C54 Si2Ti, single ruthenium impurity atom by r2SCAN meta-GGA (remark: it replaces Ti; with a chemical potential of -1.59 eV for the replaced atom) -> solution energy referenced to the solute's elemental chemical potential -1.15 eV
tetragonal Ir3Si (space group I4/mcm), single gallium impurity atom by r2SCAN meta-GGA (remark: it replaces Si; with a chemical potential of -1.7 eV for the replaced atom) -> solution energy referenced to the solute's elemental chemical potential -0.60 eV